Relaxed structures from a DFT study of these cases:
- Mg in place of one Ru atom in the top plane of the stepped Ru(10-15) surface
- Mg in place of one Ru atom 0.8 Å below the stepped Ru(10-15) surface
- Mg in place of one Ru atom 2.3 Å below the stepped Ru(10-15) surface
- Mg in place of one Ru atom 3.9 Å below the stepped Ru(10-15) surface

They can include metastable forms, forms that only their symmetry keeps from distorting, and reference structures, such as a clean host or a free molecule. Many lattices were held, and may come from another functional. Learned potentials proposed many of the starting structures, and made any amorphous part.

A slab (1 Mg and 77 Ru atoms), relaxed in rev-vdW-DF2 with the first 21 atoms held:
78
Lattice="12.5576 0 0 -0.8766 8.0795 0 0 0 23.3" pbc="T T F"
Ru 1.042 0.113 5.5
Ru 0.75 2.806 5.5
Ru 0.458 5.499 5.5
Ru 6.737 2.093 5.634
Ru 6.444 4.787 5.634
Ru 6.152 7.48 5.634
Ru 11.262 1.222 6.303
Ru 10.97 3.915 6.303
Ru 10.678 6.608 6.303
Ru 4.691 0.509 6.437
Ru 4.399 3.202 6.437
Ru 4.107 5.895 6.437
Ru 8.925 2.331 7.106
Ru 8.632 5.024 7.106
Ru 8.34 7.717 7.106
Ru 2.354 1.618 7.24
Ru 2.061 4.311 7.24
Ru 1.769 7.004 7.24
Ru 6.879 0.746 7.909
Ru 6.587 3.439 7.909
Ru 6.295 6.133 7.909
Ru 0.291 0.031 7.944
Ru 0.002 2.724 7.944
Ru -0.291 5.415 7.944
Ru 4.544 1.853 8.672
Ru 4.241 4.547 8.663
Ru 3.959 7.244 8.673
Ru 10.53 1.144 8.794
Ru 10.241 3.837 8.793
Ru 9.947 6.53 8.792
Ru 2.493 0.27 9.49
Ru 2.207 2.965 9.494
Ru 1.913 5.655 9.495
Ru 8.196 2.256 9.613
Ru 7.903 4.945 9.619
Ru 7.613 7.636 9.614
Ru -0.438 6.763 10.25
Ru 0.141 1.377 10.251
Ru -0.136 4.072 10.254
Ru 6.151 0.666 10.439
Ru 5.856 3.365 10.433
Ru 5.564 6.047 10.432
Ru 10.374 2.487 11.096
Ru 10.086 5.182 11.089
Ru 9.791 7.877 11.094
Ru 3.797 1.765 11.224
Ru 3.514 4.467 11.244
Ru 3.211 7.168 11.225
Ru 8.35 0.907 11.896
Ru 8.052 3.602 11.905
Ru 7.76 6.288 11.903
Ru 1.753 0.189 12.022
Ru 1.456 2.881 12.014
Ru 1.164 5.577 12.015
Ru 6.01 2.026 12.694
Ru 5.686 4.704 12.705
Ru 5.428 7.387 12.695
Ru 11.987 1.304 12.812
Ru 11.702 4 12.809
Ru 11.401 6.688 12.813
Ru 3.915 0.424 13.532
Ru 3.628 3.116 13.492
Ru 3.338 5.809 13.491
Ru 9.337 5.102 13.644
Ru 9.605 2.417 13.669
Ru 9.027 7.779 13.663
Ru 1.557 1.529 14.239
Ru 1.294 4.225 14.227
Ru 0.97 6.917 14.24
Ru 7.587 0.823 14.359
Ru 7.334 3.497 14.359
Ru 7.038 6.237 14.359
Ru 11.869 2.66 14.955
Ru 11.586 5.337 14.961
Ru 11.282 8.041 14.957
Ru 5.336 1.862 15.105
Ru 4.735 7.402 15.104
Mg 4.911 4.619 15.51

A slab (1 Mg and 77 Ru atoms), relaxed in rev-vdW-DF2 with the first 21 atoms held:
78
Lattice="12.5576 0 0 -0.8766 8.0795 0 0 0 23.3" pbc="T T F"
Ru 1.042 0.113 5.5
Ru 0.75 2.806 5.5
Ru 0.458 5.499 5.5
Ru 6.737 2.093 5.634
Ru 6.444 4.787 5.634
Ru 6.152 7.48 5.634
Ru 11.262 1.222 6.303
Ru 10.97 3.915 6.303
Ru 10.678 6.608 6.303
Ru 4.691 0.509 6.437
Ru 4.399 3.202 6.437
Ru 4.107 5.895 6.437
Ru 8.925 2.331 7.106
Ru 8.632 5.024 7.106
Ru 8.34 7.717 7.106
Ru 2.354 1.618 7.24
Ru 2.061 4.311 7.24
Ru 1.769 7.004 7.24
Ru 6.879 0.746 7.909
Ru 6.587 3.439 7.909
Ru 6.295 6.133 7.909
Ru 0.292 0.031 7.948
Ru 0.001 2.724 7.949
Ru -0.29 5.416 7.948
Ru 4.535 1.854 8.656
Ru 4.243 4.55 8.658
Ru 3.951 7.238 8.658
Ru 10.529 1.145 8.791
Ru 10.236 3.836 8.791
Ru 9.945 6.53 8.795
Ru 2.495 0.271 9.489
Ru 2.202 2.962 9.49
Ru 1.918 5.657 9.501
Ru 8.192 2.252 9.62
Ru 7.894 4.947 9.612
Ru 7.603 7.635 9.613
Ru 0.144 1.377 10.256
Ru -0.15 4.069 10.257
Ru -0.437 6.764 10.252
Ru 6.135 0.664 10.42
Ru 5.844 3.362 10.419
Ru 5.56 6.052 10.438
Ru 10.37 2.49 11.089
Ru 10.081 5.184 11.079
Ru 9.788 7.872 11.079
Ru 3.795 1.772 11.232
Ru 3.508 4.467 11.229
Ru 3.215 7.16 11.23
Ru 8.333 0.901 11.898
Ru 8.042 3.6 11.898
Ru 7.722 6.287 11.919
Ru 1.754 0.188 12.009
Ru 1.466 2.884 12.013
Ru 1.169 5.575 12.01
Ru 5.99 2.013 12.691
Ru 5.733 4.731 12.692
Ru 5.445 7.381 12.691
Ru 11.978 1.291 12.819
Ru 11.685 4.006 12.823
Ru 11.4 6.689 12.825
Ru 3.911 0.433 13.541
Ru 3.624 3.108 13.54
Ru 3.341 5.808 13.511
Ru 9.388 5.072 13.597
Ru 9.087 7.834 13.598
Ru 9.62 2.406 13.66
Ru 1.568 1.534 14.216
Ru 1.274 4.225 14.223
Ru 0.999 6.911 14.223
Ru 7.555 0.87 14.354
Ru 7.276 3.462 14.355
Mg 7.281 6.239 14.941
Ru 11.873 2.651 14.967
Ru 11.606 5.352 14.979
Ru 11.321 8.043 14.977
Ru 5.308 1.934 15.119
Ru 5.022 4.628 15.073
Ru 4.729 7.323 15.073

A slab (1 Mg and 77 Ru atoms), relaxed in rev-vdW-DF2 with the first 21 atoms held:
78
Lattice="12.5576 0 0 -0.8766 8.0795 0 0 0 23.3" pbc="T T F"
Ru 1.042 0.113 5.5
Ru 0.75 2.806 5.5
Ru 0.458 5.499 5.5
Ru 6.737 2.093 5.634
Ru 6.444 4.787 5.634
Ru 6.152 7.48 5.634
Ru 11.262 1.222 6.303
Ru 10.97 3.915 6.303
Ru 10.678 6.608 6.303
Ru 4.691 0.509 6.437
Ru 4.399 3.202 6.437
Ru 4.107 5.895 6.437
Ru 8.925 2.331 7.106
Ru 8.632 5.024 7.106
Ru 8.34 7.717 7.106
Ru 2.354 1.618 7.24
Ru 2.061 4.311 7.24
Ru 1.769 7.004 7.24
Ru 6.879 0.746 7.909
Ru 6.587 3.439 7.909
Ru 6.295 6.133 7.909
Ru 0.293 0.025 7.942
Ru -0.001 2.729 7.941
Ru -0.291 5.416 7.955
Ru 4.538 1.854 8.662
Ru 4.245 4.549 8.662
Ru 3.954 7.239 8.665
Ru 10.537 1.143 8.813
Ru 10.24 3.841 8.783
Ru 9.95 6.526 8.784
Ru 2.498 0.27 9.496
Ru 2.204 2.964 9.495
Ru 1.918 5.658 9.495
Ru 8.182 2.252 9.614
Ru 7.894 4.943 9.607
Ru 7.599 7.639 9.612
Ru 0.159 1.378 10.195
Ru -0.143 4.058 10.255
Ru -0.437 6.774 10.256
Ru 6.158 0.666 10.437
Ru 5.855 3.361 10.429
Ru 5.557 6.05 10.43
Ru 10.344 2.507 11.044
Ru 9.765 7.851 11.044
Ru 10.079 5.182 11.081
Ru 3.795 1.771 11.246
Ru 3.503 4.456 11.236
Ru 3.209 7.171 11.237
Ru 8.381 0.91 11.919
Ru 8.06 3.588 11.913
Ru 7.761 6.303 11.912
Ru 1.777 0.174 12.03
Ru 1.482 2.902 12.031
Ru 1.163 5.574 12.02
Ru 6.016 2.016 12.696
Ru 5.715 4.707 12.701
Ru 5.428 7.398 12.696
Mg 11.942 1.298 12.764
Ru 11.693 4.047 12.82
Ru 11.412 6.637 12.82
Ru 3.345 5.81 13.537
Ru 3.919 0.428 13.558
Ru 3.633 3.115 13.554
Ru 9.371 5.106 13.62
Ru 9.607 2.442 13.746
Ru 9.035 7.756 13.744
Ru 1.555 1.531 14.245
Ru 1.283 4.231 14.23
Ru 0.992 6.911 14.229
Ru 7.572 0.819 14.368
Ru 7.275 3.503 14.371
Ru 6.981 6.219 14.368
Ru 11.797 2.682 14.971
Ru 11.615 5.349 15.011
Ru 11.228 7.996 14.968
Ru 5.327 1.937 15.116
Ru 5.037 4.634 15.12
Ru 4.742 7.324 15.115

A slab (1 Mg and 77 Ru atoms), relaxed in rev-vdW-DF2 with the first 21 atoms held:
78
Lattice="12.5576 0 0 -0.8766 8.0795 0 0 0 23.3" pbc="T T F"
Ru 1.042 0.113 5.5
Ru 0.75 2.806 5.5
Ru 0.458 5.499 5.5
Ru 6.737 2.093 5.634
Ru 6.444 4.787 5.634
Ru 6.152 7.48 5.634
Ru 11.262 1.222 6.303
Ru 10.97 3.915 6.303
Ru 10.678 6.608 6.303
Ru 4.691 0.509 6.437
Ru 4.399 3.202 6.437
Ru 4.107 5.895 6.437
Ru 8.925 2.331 7.106
Ru 8.632 5.024 7.106
Ru 8.34 7.717 7.106
Ru 2.354 1.618 7.24
Ru 2.061 4.311 7.24
Ru 1.769 7.004 7.24
Ru 6.879 0.746 7.909
Ru 6.587 3.439 7.909
Ru 6.295 6.133 7.909
Ru -0.009 2.728 7.946
Ru -0.3 5.412 7.945
Ru 0.295 0.03 7.955
Ru 4.232 4.547 8.623
Ru 4.533 1.862 8.666
Ru 3.951 7.233 8.667
Ru 10.524 1.143 8.794
Ru 10.24 3.834 8.798
Ru 9.944 6.531 8.794
Ru 2.495 0.271 9.491
Ru 2.183 2.96 9.463
Ru 1.887 5.656 9.464
Ru 8.187 2.263 9.621
Ru 7.896 4.944 9.617
Ru 7.606 7.628 9.622
Ru 0.137 1.372 10.253
Ru -0.137 4.072 10.254
Ru -0.443 6.766 10.25
Ru 6.134 0.665 10.442
Ru 5.888 3.345 10.427
Ru 5.591 6.076 10.426
Ru 10.371 2.485 11.091
Ru 10.078 5.182 11.092
Ru 9.786 7.877 11.094
Ru 3.803 1.725 11.245
Ru 3.206 7.211 11.245
Mg 3.523 4.47 11.28
Ru 8.339 0.904 11.911
Ru 8.059 3.603 11.912
Ru 7.767 6.289 11.91
Ru 1.756 0.189 12.022
Ru 1.43 2.871 12.026
Ru 1.135 5.58 12.027
Ru 6.007 2.025 12.711
Ru 5.74 4.71 12.75
Ru 5.424 7.389 12.712
Ru 11.991 1.309 12.82
Ru 11.688 3.994 12.828
Ru 11.406 6.683 12.821
Ru 3.934 0.425 13.547
Ru 9.638 2.402 13.647
Ru 3.646 3.103 13.644
Ru 9.345 5.104 13.649
Ru 3.352 5.829 13.645
Ru 9.057 7.799 13.65
Ru 1.566 1.543 14.237
Ru 1.278 4.224 14.23
Ru 0.985 6.904 14.238
Ru 7.567 0.822 14.37
Ru 7.3 3.506 14.38
Ru 7.006 6.217 14.38
Ru 11.884 2.655 14.981
Ru 11.593 5.35 14.98
Ru 11.28 8.038 14.97
Ru 5.347 1.941 15.139
Ru 5.056 4.633 15.14
Ru 4.762 7.326 15.14
